First-principles data

## film of a-Hf<sub>2</sub>Y<sub>2</sub>O<sub>7</sub> on GaN
r²SCAN with hybrid band edges results
remark: a learned potential made the glass
VBO (barrier for holes): 1.30 eV

## amorphous Ta0.9Si0.1O2.45 on 4H-SiC
r²SCAN with hybrid band edges results
remark: a learned potential made the glass
VBO (barrier for holes): 2.34 eV

## fcc Ag(100) on top of orthorhombic PdSe<sub>2</sub>(001)
r²SCAN+rVV10 with HSE06 band edges results
remark: this method failed a lab check: a barrier's change between two metals on one substrate
p-type barrier height: 0.425 eV

## Rh<sub>3</sub>Ni in contact with a-ZrO<sub>2</sub>
r²SCAN with HSE06 band edges results
remark: a learned potential made the glass; doubtful
p-type barrier height: 3.15 eV